DFT results

HSE06 predicts that Sn at the Si position in α-Si<sub>3</sub>N<sub>4</sub> in P31c, No. 159 (Wyckoff position 6c, coordinated by 4 N at an average distance of 1.74 Å) has a distance from the Sn atom to its nearest neighbour, N (charge -4) of 2.09 Å and a displacement of the Sn atom from the lattice site (charge -4) of 0.51 Å.